Calculations on the MgF$_2$(101)–V(110) interface with r2SCAN+rVV10 (remark: this method failed a lab check: a work of adhesion's change between two substrates) yield a W$_{sep}$ of 1.11 J m⁻², a work of adhesion (lesser of the work of separation and twice the metal surface energy) of 1.11 J m⁻² and a contact angle (CA) of 128 deg. With a dielectric-dependent hybrid + SOC, we obtain for PbZr0.5Ti0.5O3/CaHf0.5Sn0.5O3 on YLuO3(001) (remark: this method failed a lab check: barrier for electrons) an E$_c$(second layer) - E$_c$(first layer) of 1.79 eV. Calculations on Fm-3m Rh(111) on P63/mmc Ho(0001) with r2SCAN+rVV10 yield a W$_{sep}$ of 4.91 J m⁻², a minimum interfacial distance of 2.43 Å and a Φ(film) − Φ(substrate) of 1.83 eV. Calculations on the cubic LiBr(100)/cubic BeSe(100) interface with r2SCAN+rVV10 yield a W$_{sep}$ of 0.369 J m⁻², a minimum interfacial distance of 2.24 Å and an interface dipole (ID) of -1.25 eV. Calculations on Hf$_3$SiC$_2$ (P6$_3$/mmc, hexagonal) with r2SCAN yield a mass density of 11.20 g/cm3, an energy relative to competing phases of 58 meV/atom, a cohesive energy of 7.45 eV per atom and an electronic DOS g(E$_F$) of 0.27 per eV per atom. Calculations on SnSe2 on CdPSe3 with r2SCAN+rVV10 with HSE06 band edges yield an E$_c$(top layer) - E$_c$(bottom layer) of -1.18 eV. Calculations on the AlF$_3$(01$\bar{1}$2)–TiAl(101) interface with r2SCAN+rVV10 yield an interface spacing of 1.60 Å. Calculations on AlSb$_{0.25}$P$_{0.75}$/GaP$_{0.8125}$As$_{0.1875}$, strained to AlAs$_{0.0625}$P$_{0.9375}$ (110) with HSE06 + SOC yield an E$_c$(second layer) - E$_c$(first layer) of 0.819 eV, an E$_v$(first layer) - E$_v$(second layer) of 0.267 eV, a calculated band gap E$_g$ of the first layer of 1.03 eV and a calculated band gap E$_g$ of the second layer of 2.12 eV.